Within HSE06, Nb5Ga (space group P2/m) is found to have a D(E) averaged from about 0.2 eV below to about 0.2 eV above E_F of 0.725 states/eV per atom, a polycrystalline shear modulus in the Voigt-Reuss-Hill approximation of 56.25 GPa, a Young's modulus E in the Hill approximation of 152.6 GPa, a Hill-averaged Poisson ratio of 0.356, an aggregate compressional wave velocity V_P of 5.434 km/s and a transverse sound velocity v_t of the polycrystalline aggregate of 2.567 km/s.
Ga4N3As (space group P3m1) (under uniaxial strain of +3% in the [1-100] direction, other dimensions fixed) was studied in MVS, where its D(E) averaged from about 0.2 eV below to about 0.2 eV above E_F equals 0.054 states/eV per atom.
Within r2SCAN, Ag2HgSnSe2Te2 (space group Fmm2) is found to have a D(E) averaged from about 0.2 eV below to about 0.2 eV above E_F of 0.051 states/eV per atom.
AuPdSn (space group P4/nmm) was studied in PBEsol, where its D(E) averaged from about 0.2 eV below to about 0.2 eV above E_F equals 0.452 states/eV per atom, its direction-averaged Drude plasma frequency equals 6.451 eV, its unscreened plasma energy in the basal plane equals 6.243 eV, its ħω_p,c equals 6.846 eV, its ρ × λ (directional average) equals 10.52 10⁻¹⁶ Ω m² and its ρλ figure of merit for basal-plane transport equals 10.99 10⁻¹⁶ Ω m².
Ag3In (space group I4/mmm) was studied in WC, where its D(E) averaged from about 0.2 eV below to about 0.2 eV above E_F equals 0.296 states/eV per atom and its average electron speed at the Fermi level equals 12.61 10⁵ m/s.
MnCuAl (space group P4/nmm) was studied in optB88-vdW, where its D(E) averaged from about 0.2 eV below to about 0.2 eV above E_F equals 0.658 states/eV per atom.
Within LDA, PbRu2O6 (space group P-31m) (on the lattice of PbMn2O6) is found to have a D(E) averaged from about 0.2 eV below to about 0.2 eV above E_F of 0.640 states/eV per atom.
Within optB88-vdW, Nb2PtNi (space group P4/mmm) is found to have a D(E) averaged from about 0.2 eV below to about 0.2 eV above E_F of 0.799 states/eV per atom.
CuIn2SnBi (space group P3m1) was studied in optB88-vdW, where its D(E) averaged from about 0.2 eV below to about 0.2 eV above E_F equals 0.564 states/eV per atom.
Within AM05, C54-TiSi2 (under uniaxial strain of +2.4% in the [100] direction, other dimensions fixed) is found to have a D(E) averaged from about 0.2 eV below to about 0.2 eV above E_F of 0.363 states/eV per atom, a strain energy E_s of 8.112 meV per atom and a tension-positive uniaxial stress of 7.627 GPa.
Within BLYP, MoCuNi2 (space group Pmm2) is found to have a D(E) averaged from about 0.2 eV below to about 0.2 eV above E_F of 1.013 states/eV per atom and an average electron speed at the Fermi level of 2.764 10⁵ m/s.
Within LDA, Al4NPAs2 (space group P-42m) is found to have a D(E) averaged from about 0.2 eV below to about 0.2 eV above E_F of 0.027 states/eV per atom, a polycrystalline shear modulus in the Voigt-Reuss-Hill approximation of 52.83 GPa, a Young's modulus E in the Hill approximation of 134.0 GPa, a c11 of 145.8 GPa, a c12 of 71.58 GPa and a c13 of 72.21 GPa.